crystal	symmetry	case	theory	remark	result
baddeleyite-type HfO$_{2}$	-	Li in an interstitial position paired with Y substituting for Hf, charge -1, spin 1/2, about C1 symmetry, nucleus: Hf with 7 O at 2.04 to 2.26 Å, 3.64 Å from the atom with the most spin	hybrid DFT (HSE06)	hardly checked against measurements for such a metal; this charge is never the stable one; the orbital term is left out, and may be large; the isotropic part lacks core polarization	¹⁷⁷Hf principal hyperfine coupling constant (smallest in magnitude) 12.0 MHz; principal component of A(¹⁷⁷Hf) with the second-largest magnitude 12.8 MHz; principal component of A(¹⁷⁷Hf) with the largest absolute value 13.5 MHz
GaF$_{3}$(01-12) slab at its fivefold-coordinated site	-	ligand transfer F* + Al(C2H5)3 → C2H5* + AlF(C2H5)2, which hands C2H5 to a top Ga atom (originally bonded to 5 F), lateral cell area of 2.01 nm²	HSE06-D3(BJ)//r2SCAN+rVV10	not checked against measurements	energy of the most strongly bound state found relative to the separated reactants -3.27 eV; ΔE$_{reaction}$, most strongly bound state found to noninteracting products 2.65 eV
near-interfacial interstitial C in a stack of nitrided SiO$_{2}$ on the polar faces of 4H-SiC	-	0.6 Å into the amorphous SiO2 from interface 2, the C face, (000-1), of 4H-SiC against nitrided SiO2, bonded to 1 C + 1 O at charge +2, bonded to 1 C + 1 O + 1 Si at charge -2	HISS	one site in one model; includes a wider rearrangement of the stack; the defect moves or rebonds away from this site; the same calculation in HSE06 missed its lab check	effective Hubbard correlation energy U of the defect at charge 0 3.44 eV; effective Hubbard correlation energy U of the defect at charge -1 1.35 eV
wurtzite AlN	P63mc	Ge on Al's site next to a vacancy of N, net spin 0 μB at charge -2 and 1 μB at charge -3	DFT (r2SCAN)	such values missed their lab check	luminescence band width at 0 K for capture of a hole by the defect with charge -3 0.44 eV
solid Cr(C7H5N)2 (C7H5N has SMILES N#Cc1ccccc1)	-	molecular crystal, space group P21/c, 4 formula units per primitive cell	r2SCAN-D4//rev-vdW-DF2	the same calculation in rev-vdW-DF2 missed its lab check on differences between like compounds	electronic energy change on sublimation (no vibrational terms) 121.4 kJ mol⁻¹; heat of sublimation at 298 K 115.6 kJ mol⁻¹; ΔE$_{disp}$ (D4 part of the static sublimation energy) 64.3 kJ mol⁻¹
Al-for-Ni substitution at the (111) twin interface in MnP-type NiSi	-	1.14 nm² per solute atom	DFT (r2SCAN)	not checked against measurements; the cut leaves faces that lie above the crystal's plain ones	Rice-Wang change in work of separation per solute atom, solute at its most stable site on either fracture surface (negative if embrittling) -1.05 eV; change in the Griffith work of interfacial separation due to the solute (most stable site on either fracture surface) -0.15 J m-2; FS segregation energy of the solute from a substitutional site in bulk NiSi, minimum-energy site on either fracture surface (negative = bound) -2.38 eV
β-Si3N4(0001) with 6.0 OH and 6.0 NH per nm²	-	etch step (*N)2(*NH)Si(OH) + H2O(g) → (*N)(*NH)Si(OH)2 + *NH (H2O breaking the Si-N back bond (to *N), with a neighbouring group of the surface as the proton's relay), 1.50 nm² cell	HSE06-D3(BJ)//r2SCAN+rVV10 with a ωB97M-V cluster correction	r2SCAN+rVV10 missed its lab check on barriers; the saddle may be that of another motion; the surface is metastable, as it has a lower form	energy barrier from the adsorbed reactants to the transition state 2.02 eV; energy of the transition state with respect to the infinitely separated reactants 1.46 eV; E$_{a}$,rev 0.73 eV
aqueous Sn(OH)$_{2}$F-OSn(OH)$_{3}$ + HF reaction (Sn–O cleavage, SnO$_{2}$ cluster model)	-	3 extra explicit H2O, [etchant] = 1 M, incoming ligand coordinates to the metal first	LC-ωPBE-D3(BJ)/SMD//B3LYP-D4	this method missed its lab check; the metal has fewer neighbors than in many solids, so may react far more easily than its film; the metal may hold too few waters; ωB97M-V's barriers on metals are below measured ones; forms with a further bridge, which can be much lower, were left out	ΔG‡ at 25 °C (maximum rise in G from the reactants or any prior minimum) 55.7 kJ mol⁻¹; decadic logarithm of the Eyring–Polanyi rate per bond in s⁻¹ at 25 °C with etchant at 1 mol dm⁻³ 3.0
alpha-Al$_{2}$O$_{3}$	-	Ag in an interstitial position, lowest-energy structure taken separately for each charge	DFT (r2SCAN)	the same atoms are lower as another defect; the supercell may bias an open shell's anisotropy; not checked against measurements	lowest eigenvalue of the elastic dipole tensor in charge state +3, with the Fermi level at the VBM (positive for lattice expansion) 20.6 eV; P$_{2}$ (principal elastic dipole components ordered P$_{1}$ ≤ P$_{2}$ ≤ P$_{3}$, positive = expansive), q = +3, E$_{F}$ = E$_{VBM}$ 20.6 eV; most positive principal value of the elastic dipole tensor for charge state +3, Fermi level pinned at the VBM (positive for an expansive defect) 58.6 eV
amorphous ternary oxide containing indium and zinc in a mole ratio of 5 to 1	-	O vacancy with one H 3.6 Å away (charge 0; as H on metal; the missing O was bonded to 4 In; the metals nearest to the vacant site are In at 2.0 Å, In at 2.2 Å, In at 2.4 Å, In at 2.5 Å and In at 3.5 Å)	HSE06 on r2SCAN geometries	not checked against measurements; a learned potential made the glass; it may ionize in a larger cell; this form is never the stable one in HSE06	RMS field spread σ$_{B}$ of the whole In, Ga and H EPR hyperfine pattern about its center of gravity 187.8 mT; rms width of the whole ESR spectrum from In, Ga and H hyperfine coupling with the dominant nucleus omitted 98.3 mT; spin-density participation ratio normalised to a cell of about 170 atoms 0.090
reaction Ir(MeCp)(cod)* → Ir(cyclo[CCH2CH2CHCHCH2CH2CH])(MeCp)* + H* on Ir(211) precovered with 1.1 (MeCp) per nm²	-	1.82 nm² cell, cod: 1,5-cyclooctadiene	harmonic transition-state theory on optB88-vdW//rev-vdW-DF2	the same calculation in rev-vdW-DF2 missed its lab check on clean surfaces' barriers; an adsorbate's ring lies on the surface, and has nearly left its metal; may be too fast, as any rise to the separated fragments isn't counted	log10 of the forward rate coefficient in s⁻¹ at 200 °C 9.9; log10 of the forward rate coefficient in s⁻¹ at 300 °C 10.4; log10 of the forward rate coefficient in s⁻¹ at 400 °C 10.8
rhombohedral BaTiO$_{3}$	R3m	Ce substituting for Ti	DFT (r2SCAN)	this charge state isn't settled	minimum Ce–O interatomic distance in charge state +1 2.16 angstrom; Δr(Ce) from the lattice site, q = +1 0.15 angstrom
(111) facet of CaF$_{2}$	-	ligand transfer F* + AlCl(CH3)2 → CH3* + AlFCl(CH3), which hands CH3 to a top Ca atom (originally bonded to 7 F), lateral cell area of 1.52 nm²	RPBE//r2SCAN+rVV10	not checked against measurements	adsorption energy of the reactant in the initial state, negative when bound -0.61 eV; overall reaction energy, separated reactants to separated products 1.32 eV
a-InGaZnO (In:Ga:Zn = 1:1:4)	-	O atom (bonded to 2 In and 2 Zn; 2.89 Å from the defect) at an O vacancy with one H 3.0 Å away (charge -1; as H on metal; the missing O was bonded to 1 In and 2 Zn; the metals nearest to the vacant site are In at 1.5 Å, Zn at 1.7 Å, Zn at 2.6 Å, Ga at 3.1 Å and Zn at 3.1 Å)	DFT (r2SCAN)	such values missed their lab check; a learned potential made the glass; metals trap two of the electrons, and in HSE06 such forms are almost never as stable as charge +1	¹⁷O C_Q -3.00 MHz; electric-field-gradient (EFG) asymmetry η 0.28
silicon (110) passivated with hydrogen except at the sites involved	-	reaction GeCl3* + H* → GeCl2* + HCl(g) (elimination from an adsorbed fragment; the group's Cl leaves with the other site's H) at two bonded surface atoms (Si-GeCl3 and Si-H), periodic cell with a 1.25 nm² cross section	HSE06-D3(BJ)//r2SCAN+rVV10 with a ωB97M-V cluster correction	not checked against measurements	reaction energy ΔE with the products at infinite separation 2.35 eV; surface reaction energy before desorption of the gaseous product 2.20 eV; energy required to desorb the gaseous product 0.15 eV
bilayer of GaSe-type In2SSe (S-In-In-Se from the bottom) on InSe in AbbA BaaB stacking	-	stacking notation starts at the bottom, capitals mark anions, common in-plane lattice imposed on the layers	HSE06 on r2SCAN+rVV10 geometries	not checked against measurements	calculated E$_{gap}$ 1.95 eV
(110) face of alpha-PdCl$_{2}$	-	reaction Pd* + 2 Cl* + H2O(g) → Pd vacancy + PdCl(OH)(g) + HCl(g) at a top Pd atom (originally bonded to 4 Cl), lateral cell area of 1.55 nm²	RPBE//r2SCAN+rVV10	r2SCAN+rVV10 missed its lab check on which materials etch; another spin state is close in energy	total reaction energy per atom removed 3.11 eV
Si–O bond scission in Si(OH)F$_{2}$-OSiH$_{3}$, a molecular model of SiO$_{2}$, via acidic hydrolysis with H$_{3}$O⁺ in water	-	associative attack at 1 molar etchant, with 4 more water molecules included explicitly	ωB97M-V/C-PCM//B3LYP-D4	this method missed its lab check; probably too high, as the hydronium must stay beside the bond	ΔG‡ at 25 °C (maximum rise in G from the reactants or any prior minimum) 69.1 kJ mol⁻¹; decadic logarithm of the Eyring–Polanyi rate per bond in s⁻¹ at 25 °C with etchant at 1 mol dm⁻³ 0.7
gaseous GeEtCl2	-	name: dichloro(ethyl)germanium	binary-encounter-Bethe (BEB) theory on G0W0 levels//ωB97X-D3(BJ)	not checked against measurements	total electron ionization cross section at 10 eV 0.126 Å²; total electron ionization cross section at 12 eV 0.507 Å²; total electron ionization cross section at 15 eV 2.54 Å²; total electron ionization cross section at 20 eV 6.54 Å²; total electron ionization cross section at 30 eV 11.9 Å²; total electron ionization cross section at 50 eV 15.9 Å²
PtAl$_{2}$	Fm-3m	Re diffusion by exchange with a vacancy, substitutional on the Al site, paired with V_Al	optB86b-vdW on r2SCAN geometries	not checked against measurements; a structure wasn't relaxed in its final electronic state; activation energies built on it missed their lab check	migration barrier in all three dimensions 2.07 eV; highest saddle-point energy for solute jumps, relative to the most stable solute–vacancy pair 2.07 eV
interstitial H near the interface of h-BN on monolayer WSe2	-	0.5 Å into the monolayer WSe2 from interface 2, bonded to 1 N at charge +1, bonded to 1 B at charge -1	HSE06+D3(BJ)	one site in one model; a metastable level; includes a wider rearrangement of the stack; not converged with the cell's size; this method missed its lab check; includes rebonding	ε$_{vert}$(0 → -1) − E$_{VBM}$(monolayer WSe$_{2}$) 1.44 eV; lattice relaxation energy following the vertical 0 → -1 transition 0.46 eV; ε$_{vert}$(-1 → 0) − E$_{VBM}$(monolayer WSe$_{2}$) 0.16 eV; lattice relaxation energy following the vertical -1 → 0 transition 0.82 eV; offset ΔQ of the potential energy minima in the configuration coordinate diagram, 0/-1 3.2 amu^½ Å
GaSb	F-43m	pure shear stress on the (110) plane in the [1-10] direction	DFT (r2SCAN)	-	strain along the plane normal under 21% shear -2.2 %; strain along the plane normal under 24.5% shear -3.1 %; strain along the plane normal under 28% shear -4.1 %; strain along the plane normal under 31.5% shear -5.4 %; strain along the plane normal under 35% shear -6.8 %; strain along the plane normal under 38.5% shear -8.2 %
gaseous W(NH2)4Br	-	-	ωB97M-V//ωB97X-D3(BJ)	-	ground-state spin multiplicity 2
the aqueous oxidation of the Si-C bond of Si(OH)F2-CH2SiH3 (a cluster model of SiC or SiCO) by H2SO5	-	3 further explicit waters, etchant at 1 mol/L, its parts already together, an alternative to the lowest path found, multistep oxidation	LC-ωPBE-D3(BJ)/SMD//B3LYP-D4	this method missed its lab check	ΔG‡ at 25 °C (maximum rise in G from the reactants or any prior minimum) 170.9 kJ mol⁻¹